crystal & space group & case & method & remark & result \\
\hline
FePt2Ni & Cmmm & - & EAM (force field) & - & volume 12.7 Å³ per atom \\
BiNbLi2O6 & R-3, No. 148 & biaxially strained by +0.75% in the (0001) plane & HSE06@PBE & - & computed smallest direct gap 2.911 eV \\
Cs3HI2 & P4/mmm, No. 123 & - & DFT-LDA & - & hole mass (harmonic mean over directions) 1.674 m_e \\
SnZrHfPb3O9 & P3m1, No. 156 & - & MACE-MPA-0 (machine-learned potential) & - & volume 14.8 Å³ per atom \\
W3Ge2Si4 & Fmm2 & - & DFT (PBEsol) & - & volume 13.9 Å³ per atom \\
Ga8TeSe7 & P3m1, No. 156 & biaxially strained by -2.4% in the (0001) plane & PBE+D3(BJ) & - & lattice constant a 3.728 Å; lattice constant c 32.47 Å; density 5.262 g/cm³; mean distance to the nearest neighbour 2.466 Å; shortest distance from Te to its first shell of neighbours 2.593 Å; longest distance from Te to its first shell of neighbours 2.593 Å \\
NiCu8Sb3 & I-4m2 & +0.5% uniaxial strain along [001] & DFT (PBE) & - & density of states within about 0.4 eV of the Fermi level 0.367 states/eV per atom \\
Ni6CoPt & P4/mmm, No. 123 & - & PW91 & doubtful: it includes the strain energy of another functional's geometry & formation energy -0.01 eV per atom \\